Computed values

- ClSbSe (space group P63mc, #186), Br_{Se}, 1/18 substitution: DFT (LDA) (remark: doubtful: it includes the strain energy of another functional's geometry) ΔE_sub -0.02 eV
- Ba3NSn(11-20) surface (space group P63/mmc, #194), thickness t = 7.6 Å: r2SCAN+SOC (remark: doubtful: it includes the strain energy of another functional's geometry) γ_surf 0.49 J m⁻²
- BRuTa (space group Pmma, #51), Nb_{Ta} (11-fold site), 1/12 substitution: r2SCAN-L (remark: doubtful: it includes the strain energy of another functional's geometry) ΔE_sub 0.03 eV
- Li3As (space group P63/mmc), (0001) surface, 7.8 Å film: TASK ionization energy 2.82 eV
- Pb4Sn2S3Se3 (space group Pmm2), neutral Pb vacancy (site 2 of 4), 24-atom cell, from the pure elements: r2SCAN+rVV10+SOC (remark: doubtful: it includes the strain energy of another functional's geometry) energy of formation 1.58 eV
- Sb2Sc2YZr (space group I4mm, #107), neutral v_{Y}, 30-atom cell, chemical potentials of the pure elements: DFT-PBEsol energy of formation 3.05 eV
- Ta5W (space group P4/mmm, #123): DFT-HSE06 (remark: doubtful: it includes the strain energy of another functional's geometry) formation energy per atom -0.04 eV atom⁻¹
- Cu2GdGe2(100) surface (space group I4/mmm, #139), thickness t = 4.0 Å: HSE03 net magnetic moment μ 1.43 μB per atom